HfRuNiAl (space group F4̄3m)
functional: PBEsol
remark: without LO-TO splitting
highest zone-center phonon frequency: 285 cm-1